First-principles data

At the DFT (PBEsol) level, PbSrSn2O6 (P4/mmm) shows a formation enthalpy of -1.88 eV per atom.
According to DFT (PBE), CSi3O8 (C2/m) has a formation enthalpy of -1.65 eV per atom.
According to WC, ordered BaZr₀.₅Ti₀.₅O₃ (#123) (remark: doubtful: it includes the strain energy of another functional's geometry) has a formation enthalpy of -3.27 eV per atom.
According to PET-OMat-S (machine-learned potential), ordered Cd₀.₅Zn₀.₅Se (#160) has a formation enthalpy of -0.64 eV per atom.